First-principles data

When cluster of 4 Cu atoms on Cu(100) (lowest total energy among the structures sampled, no cluster-surface reaction) is calculated with r2SCAN+rVV10 (remark: this method missed its lab check; a larger cell may hold a lower, longer shape), the energy gain per atom on clustering of isolated adatoms (positive if clustering is favourable) is 0.34 eV, the detachment energy of one atom to an isolated adatom is 0.54 eV, the energy per metal atom referenced to the bulk phase of the metal is 0.39 eV, the mean adsorption energy per atom relative to free atoms (positive = exothermic) is 3.75 eV and the reaction energy for dissociation into adsorbed fragments of 2 and 2 atoms is 0.61 eV. When Ta_5/β-Mo2N(001) (bare surface) (lowest total energy among the structures sampled, no cluster-surface reaction) is calculated with r2SCAN+rVV10 (remark: this method missed its lab check; rests on an intact structure that is metastable against reacting with the surface; the slab's magnetism may be an artefact), the energy gain per atom on clustering of isolated adatoms (positive if clustering is favourable) is 0.87 eV, the detachment energy of one atom to an isolated adatom is 1.00 eV, the energy per metal atom referenced to the bulk phase of the metal is 1.15 eV, the mean adsorption energy per atom relative to free atoms (positive = exothermic) is 7.15 eV and the reaction energy for dissociation into adsorbed fragments of 3 and 2 atoms is 2.21 eV.